DFT results

| compound | case | theory | remark | Mg 2p3/2 core ionization energy (relative to the vacuum level of the surface with no adsorbate, calibrated using one experimental peak) [eV] |
|---|---|---|---|---|
| clean MgO(100) slab | surface Mg atom (bonded to 5 O, and to O of the adsorbate; 0.1 Å above the adsorbate-free surface's top heavy atom; one of 2 alike) beside reacted acetic acid (split into C2H3O2 (on Mg) and H (on O)), 0.71 nm⁻² coverage | HSE06 ΔSCF on r2SCAN+rVV10 geometries | its calibration, in a metal, may not carry over; other products may be lower | 53.84 |